HSE06+BSE gives InPO2S2 (P1) (lattice fixed to that of GaPO2S2) a binding energy of the lowest Q = 0 exciton of 0.861 eV, an optical gap (lowest bright exciton) of 3.255 eV and a refractive index n at 589 nm with electron-hole interaction of 2.190.
HSE06+BSE predicts that SrCO3 (R3m) has a binding energy of the lowest Q = 0 exciton of 2.417 eV and a refractive index n at 589 nm with electron-hole interaction of 1.717. Experimentally, SrCO3 (Pnma) has a refractive index of 1.61 (at 589 nm).
HSE06+BSE gives CaB2SiO6 (R-3) ((11-20) biaxial strain, ε = -1%) a binding energy of the lowest Q = 0 exciton of 1.327 eV, an optical gap (lowest bright exciton) of 7.017 eV and a refractive index n at 589 nm with electron-hole interaction of 1.789.
HSE06+BSE gives LiNbO3-type MgTiO3 (R3c) (+2% strain along [11-20], no Poisson relaxation) a binding energy of the lowest Q = 0 exciton of 0.919 eV, an optical gap (lowest bright exciton) of 4.384 eV and a refractive index n at 589 nm with electron-hole interaction of 2.297. When unstrained MgTiO3 (geikielite (hexagonal), R-3) is measured, the refractive index is 2.19 (mean index).
G0W0+BSE gives Sr3BPO3 (P63/mmc) a binding energy of the lowest Q = 0 exciton of 0.605 eV and a refractive index n at 589 nm with electron-hole interaction of 2.243.
G0W0+BSE predicts that PbSnO3 (R-3) has a binding energy of the lowest Q = 0 exciton of 0.528 eV, an optical gap (lowest bright exciton) of 4.412 eV and a refractive index n at 589 nm with electron-hole interaction of 2.174.
HSE06+BSE gives Cs3SO4F (P-43m) a binding energy of the lowest Q = 0 exciton of 1.334 eV and a refractive index n at 589 nm with electron-hole interaction of 1.583.
HSE06+BSE predicts that LaY2C3O9F3 (Amm2) (remark: doubtful) has a binding energy of the lowest Q = 0 exciton of 1.902 eV, an optical gap (lowest bright exciton) of 5.426 eV and a refractive index n at 589 nm with electron-hole interaction of 1.830.
HSE06+BSE predicts that YNbO4 (P2/c) (+1.2% axial strain in the [100] direction) has a binding energy of the lowest Q = 0 exciton of 1.091 eV, an optical gap (lowest bright exciton) of 4.855 eV and a refractive index n at 589 nm with electron-hole interaction of 2.235.
HSE06+BSE predicts that MgSiO3 (R3c) (at 3 GPa) has a binding energy of the lowest Q = 0 exciton of 0.579 eV, an optical gap (lowest bright exciton) of 7.215 eV and a refractive index n at 589 nm with electron-hole interaction of 1.810. Measurements on MgSiO3 (enstatite) at ambient pressure find a refractive index of 1.65 (approximate average index).
HSE06+BSE gives Li2HfCl6 (P-31m) (lattice fixed to that of Li2HfBr6) a binding energy of the lowest Q = 0 exciton of 2.375 eV, an optical gap (lowest bright exciton) of 3.569 eV and a refractive index n at 589 nm with electron-hole interaction of 1.810.
HSE06+BSE gives monoclinic Y2O3 (C2/m) (+0.75% uniaxial strain along [100]) a binding energy of the lowest Q = 0 exciton of 0.610 eV and a refractive index n at 589 nm with electron-hole interaction of 2.075. Experimentally, unstrained Y2O3 (B-type, C2/m) has a refractive index of 1.97 (at 589 nm, only one index listed).
HSE06+BSE predicts that SnSiO4 (P63) has a binding energy of the lowest Q = 0 exciton of 1.663 eV, an optical gap (lowest bright exciton) of 3.981 eV and a refractive index n at 589 nm with electron-hole interaction of 1.599.
HSE06+BSE predicts that Ba2CaC3N6 (C2/m) has a binding energy of the lowest Q = 0 exciton of 0.712 eV and a refractive index n at 589 nm with electron-hole interaction of 1.949.
HSE06+BSE predicts that BiAlF6 (R-3) (pressure: 16 GPa) has a binding energy of the lowest Q = 0 exciton of 1.040 eV, an optical gap (lowest bright exciton) of 5.814 eV and a refractive index n at 589 nm with electron-hole interaction of 1.770.
HSE06+BSE gives SrO2 (Pna21) a binding energy of the lowest Q = 0 exciton of 2.971 eV and an optical gap (lowest bright exciton) of 4.638 eV.
HSE06+BSE gives SrCaS2 (R-3m) (under biaxial strain of +3% in the (10-10) plane, other dimensions fixed) a binding energy of the lowest Q = 0 exciton of 0.410 eV, an optical gap (lowest bright exciton) of 3.699 eV and a refractive index n at 589 nm with electron-hole interaction of 2.337.
HSE06+BSE predicts that Ca6ZrO8 (Fm-3m) has a binding energy of the lowest Q = 0 exciton of 0.945 eV, an optical gap (lowest bright exciton) of 4.891 eV and a refractive index n at 589 nm with electron-hole interaction of 1.905.
HSE06+BSE predicts that fergusonite LuTaO4 (C2/c) (remark: doubtful) has a binding energy of the lowest Q = 0 exciton of 0.812 eV and a refractive index n at 589 nm with electron-hole interaction of 2.188.
HSE06+BSE predicts that LuAlBr5Cl (P1) (remark: doubtful) has a binding energy of the lowest Q = 0 exciton of 0.996 eV, an optical gap (lowest bright exciton) of 4.056 eV and a refractive index n at 589 nm with electron-hole interaction of 2.030.
HSE06+BSE predicts that N (P42/mnm) (at 3 GPa) has a binding energy of the lowest Q = 0 exciton of 4.653 eV, an optical gap (lowest bright exciton) of 7.506 eV and a refractive index n at 589 nm with electron-hole interaction of 1.508. When N2 (solid) at ambient pressure is measured, the refractive index is 1.22 (4 K).
HSE06+BSE predicts that Sr2ScNbO6 (R-3) has a binding energy of the lowest Q = 0 exciton of 0.855 eV and a refractive index n at 589 nm with electron-hole interaction of 2.208.
HSE06+BSE gives Ba2CN2Br2 (C2/m) ((001) biaxial strain, ε = -1.5%) a binding energy of the lowest Q = 0 exciton of 1.145 eV and a refractive index n at 589 nm with electron-hole interaction of 1.997.
G0W0+BSE gives SrCaBiSbO6 (R3) a binding energy of the lowest Q = 0 exciton of 0.460 eV, an optical gap (lowest bright exciton) of 3.725 eV and a refractive index n at 589 nm with electron-hole interaction of 2.263.
HSE06+BSE predicts that Sr2AuO2Br (R-3m) has a binding energy of the lowest Q = 0 exciton of 0.949 eV, an optical gap (lowest bright exciton) of 2.945 eV and a refractive index n at 589 nm with electron-hole interaction of 2.075.
HSE06+BSE gives TlAlF4 (P4/mmm) a binding energy of the lowest Q = 0 exciton of 1.152 eV, an optical gap (lowest bright exciton) of 4.509 eV and a refractive index n at 589 nm with electron-hole interaction of 1.829.
G0W0+BSE gives ideal beta-cristobalite GeO2 (Fd-3m) a binding energy of the lowest Q = 0 exciton of 1.103 eV and a refractive index n at 589 nm with electron-hole interaction of 1.518. Measurements on GeO2 (amorphous) find a refractive index of 1.607 (at 589 nm).
G0W0+BSE predicts that CaPbF6 (R-3) has a binding energy of the lowest Q = 0 exciton of 3.156 eV, an optical gap (lowest bright exciton) of 5.320 eV and a refractive index n at 589 nm with electron-hole interaction of 1.459.
HSE06+BSE gives Cs2GeF2Cl4 (I4/mmm) (pressure: 4 GPa) a binding energy of the lowest Q = 0 exciton of 1.243 eV and a refractive index n at 589 nm with electron-hole interaction of 1.811.
G0W0+BSE predicts that NaH3N3C3O3Cl (R3m) (under biaxial strain of -2.25% in the (0001) plane, other dimensions fixed) has a binding energy of the lowest Q = 0 exciton of 3.623 eV and a refractive index n at 589 nm with electron-hole interaction of 1.570.
HSE06+BSE predicts that zircon-type LuPO4 (I41/amd) (pressure: 4 GPa) (remark: doubtful) has a binding energy of the lowest Q = 0 exciton of 2.270 eV, an optical gap (lowest bright exciton) of 5.994 eV and a refractive index n at 589 nm with electron-hole interaction of 1.870. Measurements on LuPO4 (I41/amd) at ambient pressure find a refractive index of 1.855 (at 589 nm, along c).
HSE06+BSE gives pyrochlore Sc2Si2O7 (pressure: 8 GPa) a binding energy of the lowest Q = 0 exciton of 0.801 eV, an optical gap (lowest bright exciton) of 5.209 eV and a refractive index n at 589 nm with electron-hole interaction of 2.060. As measured, Sc2Si2O7 (thortveitite, C2/m) at ambient pressure has a refractive index of 1.756 (single crystal, at 589 nm, least principal value).